HSE06+D3(BJ) gives C2ClNO (P-1) (pressurized to 6 GPa) (remark: without LO-TO splitting) a highest zone-center phonon of 2386 cm-1.